{"compound": "potassium vanadium trioxide (KVO3)", "space_group": "No. 57", "method": "G0W0 from r2SCAN, before the exciton", "calculated E_g (G0W0, no excitonic correction) [eV]": 5.56}
{"compound": "potassium magnesium trichloride (KMgCl3)", "space_group": "No. 127", "method": "G0W0 from r2SCAN, before the exciton", "calculated E_g (G0W0, no excitonic correction) [eV]": 8.08}
{"compound": "LiZn2InSe4", "space_group": "No. 7", "method": "G0W0 from r2SCAN, before the exciton", "calculated E_g (G0W0, no excitonic correction) [eV]": 2.74}
{"compound": "aluminium sulphide (Al2S3)", "space_group": "No. 167", "method": "G0W0 from r2SCAN, before the exciton", "calculated E_g (G0W0, no excitonic correction) [eV]": 3.85}
{"compound": "Sc2(SO3)3", "space_group": "No. 176", "method": "G0W0 from r2SCAN, before the exciton", "calculated E_g (G0W0, no excitonic correction) [eV]": 6.77}
{"compound": "potassium hexachlorotantalate(V) (KTaCl6)", "space_group": "No. 15", "method": "G0W0 from r2SCAN, before the exciton", "calculated E_g (G0W0, no excitonic correction) [eV]": 5.02}
{"compound": "Sr14(O2)15", "space_group": "No. 2", "method": "G0W0 from r2SCAN, before the exciton", "calculated E_g (G0W0, no excitonic correction) [eV]": 2.26}
{"compound": "CdSnSBr2", "space_group": "Cmcm", "method": "G0W0 from r2SCAN, before the exciton", "calculated E_g (G0W0, no excitonic correction) [eV]": 3.49}
{"compound": "Cs2CaH4", "space_group": "No. 139", "method": "G0W0 from r2SCAN, before the exciton", "calculated E_g (G0W0, no excitonic correction) [eV]": 5.60}
{"compound": "LuRhO3", "space_group": "Pnma", "method": "G0W0 from r2SCAN, before the exciton", "calculated E_g (G0W0, no excitonic correction) [eV]": 2.32}
{"compound": "BaMg2Mo3O12", "space_group": "No. 176", "method": "G0W0 from r2SCAN, before the exciton", "calculated E_g (G0W0, no excitonic correction) [eV]": 7.12}
{"compound": "scandium sulphate (Sc2(SO4)3)", "space_group": "No. 167", "method": "G0W0 from r2SCAN, before the exciton", "calculated E_g (G0W0, no excitonic correction) [eV]": 8.41}
{"compound": "Cs2Zn3Nb2S9", "space_group": "No. 1", "method": "G0W0 from r2SCAN, before the exciton", "calculated E_g (G0W0, no excitonic correction) [eV]": 3.49}
{"compound": "caesium peroxide (Cs2O2)", "space_group": "No. 71", "method": "G0W0 from r2SCAN, before the exciton", "calculated E_g (G0W0, no excitonic correction) [eV]": 3.93}
{"compound": "MgSiF6", "space_group": "Fm-3m", "method": "G0W0 from r2SCAN, before the exciton", "calculated E_g (G0W0, no excitonic correction) [eV]": 13.33}
{"compound": "cristobalite-type boron orthophosphate", "space_group": "No. 82", "method": "G0W0 from r2SCAN, before the exciton", "calculated E_g (G0W0, no excitonic correction) [eV]": 11.27}
{"compound": "BeSO4", "space_group": "I-4", "method": "G0W0 from r2SCAN, before the exciton", "calculated E_g (G0W0, no excitonic correction) [eV]": 11.09}
{"compound": "RbKLiAlF6", "space_group": "F-43m", "method": "G0W0 from r2SCAN, before the exciton", "calculated E_g (G0W0, no excitonic correction) [eV]": 12.80}
{"compound": "lithium chlorate (LiClO3)", "space_group": "No. 1", "method": "G0W0 from r2SCAN, before the exciton", "calculated E_g (G0W0, no excitonic correction) [eV]": 7.35}
{"compound": "barite-type anhydrous calcium sulfate", "method": "G0W0 from r2SCAN, before the exciton", "calculated E_g (G0W0, no excitonic correction) [eV]": 9.90}
{"compound": "dipotassium tetraiodozincate (K2ZnI4)", "space_group": "No. 4", "method": "G0W0 from r2SCAN, before the exciton", "calculated E_g (G0W0, no excitonic correction) [eV]": 5.56}
{"compound": "Cs2InCl5", "space_group": "No. 63", "method": "G0W0 from r2SCAN, before the exciton", "calculated E_g (G0W0, no excitonic correction) [eV]": 5.80}
{"compound": "LiAl2NbO6", "space_group": "No. 146", "method": "G0W0 from r2SCAN, before the exciton", "calculated E_g (G0W0, no excitonic correction) [eV]": 6.08}
{"compound": "Ba2ZrSi2O8", "space_group": "P4bm", "method": "G0W0 from r2SCAN, before the exciton", "calculated E_g (G0W0, no excitonic correction) [eV]": 7.09}
{"compound": "Na3Mg2PCl4", "space_group": "No. 166", "method": "G0W0 from r2SCAN, before the exciton", "calculated E_g (G0W0, no excitonic correction) [eV]": 4.24}
{"compound": "MgHSCl", "space_group": "No. 186", "method": "G0W0 from r2SCAN, before the exciton", "calculated E_g (G0W0, no excitonic correction) [eV]": 6.32}
{"compound": "Sc2O2(SO4)", "space_group": "I-42m", "method": "G0W0 from r2SCAN, before the exciton", "calculated E_g (G0W0, no excitonic correction) [eV]": 6.76}
{"compound": "LuYTaVO8", "space_group": "I-4", "method": "G0W0 from r2SCAN, before the exciton", "calculated E_g (G0W0, no excitonic correction) [eV]": 4.99}
{"compound": "RbYO2", "space_group": "R-3m", "method": "G0W0 from r2SCAN, before the exciton", "calculated E_g (G0W0, no excitonic correction) [eV]": 6.03}
{"compound": "α-TiNBr", "space_group": "Pmmn", "method": "G0W0 from r2SCAN, before the exciton", "calculated E_g (G0W0, no excitonic correction) [eV]": 1.51}
{"compound": "ScAlF6", "space_group": "No. 225", "method": "G0W0 from r2SCAN, before the exciton", "calculated E_g (G0W0, no excitonic correction) [eV]": 12.44}
{"compound": "SrBeSi2N4", "space_group": "No. 190", "method": "G0W0 from r2SCAN, before the exciton", "calculated E_g (G0W0, no excitonic correction) [eV]": 4.73}